Calculated properties

* SiO2(101) (α-cristobalite, 4.9 NH2/nm²), reaction N-H* + ZrCp(NMe2)3 → N-Zr(C5H5)(NMe2)2* + HNMe2 (first ligand exchange), 1.63 nm² supercell: RPBE//r²SCAN+rVV10 (remark: not checked against measurements; the surface is metastable, as it has a lower form) E(pre-reaction complex) − E(surface) − E(gas-phase reactant) 0.57 eV, reaction energy from separated reactants to separated products 0.19 eV, energy of reaction ΔEr at the most favourable site studied (reactants and products both separated) 0.29 eV, reaction energy ΔEr before product desorption, referenced to the separated reactants 1.14 eV, energy required to desorb the gaseous product -0.95 eV
* clean Ge(111)-2×2 with adatoms, reaction SbCl3(g) → SbCl2* + Cl* (dissociative adsorption; SbCl2 goes to the Ge rest atom and Cl to the Ge adatom) at an adatom and the nearest rest atom (bare Ge and bare Ge), 1.66 nm² cell: r²SCAN+rVV10 (remark: not checked against measurements) adsorption energy before reaction, E(adsorbed) − E(separated) -0.74 eV, energy of the product relative to the separated reactants -1.68 eV
* slab of Si(111) whose top-layer atoms are each capped with one H, etch step H(g) → H (on the site's neighbour Si), with none of the surface's bonds parted (the first reaction of H• near the Ge-Si back bond of (*Si)GeH2(OH)), 1.15 nm² surface cell: HSE06-D3(BJ)//r²SCAN+rVV10 with a CCSD(T) cluster correction (remark: not checked against measurements) E_ads = E(surface + reactant) − E(surface) − E(reactant) -0.02 eV, E(product) − E(separated reactants) -0.39 eV